At the G₀W₀@HSE06 with spin-orbit coupling level, SbSe (No. 164) shows an inversion energy by G0W0 (negative if inverted) of -0.14 eV, a margin of the class by G0W0 of 0.14 eV and a lasting inversion energy by G0W0 of 0.00 eV.